DFT results

formula  functional  equilibrium interface separation deq [angstrom]
interface between Bi(0001) and monoclinic tungsten trioxide-structured WO3(010)  r2SCAN+rVV10  1.87
interface between Rh(111) and tugarinovite-structured MoO2(−101)  r2SCAN+rVV10  1.65
Ni(111) on HfO2(001) (baddeleyite structure)  r2SCAN+rVV10  1.43
Ni(001) on AlF3(11−20) (rhombohedral trifluoride structure)  r2SCAN+rVV10  2.09
Be(0001) on N-ended Ta2N(11−21) (ε-Fe2N structure)  r2SCAN+rVV10  1.05
interface between Tl(0001) and ZrO2(001) (baddeleyite type)  r2SCAN+rVV10  2.29
interface between Ir(001) and TaN(001) (rock salt type)  r2SCAN+rVV10  2.00
interface between Pt(001) and Zr-terminated orthorhombic perovskite-structured CaZrO3(010)  r2SCAN+rVV10  2.07
interface between Cu3Au(111) and TiO2(001) (anatase type)  r2SCAN+rVV10  1.28
interface between CuAu(101) and Ca-terminated orthorhombic perovskite-structured CaSnO3(010)  r2SCAN+rVV10  2.34
interface between Bi(0001) and lithiophosphate-structured Li3PO4(010)  r2SCAN+rVV10  2.95
interface between Al(111) and Si-terminated W5Si3-structured Mo5Si3(110)  r2SCAN+rVV10  1.78